When monoclinic HfZr2PdNi3P4 [Pm] is calculated with PBEsol, the average volume per atom is 14.8 A^3/atom.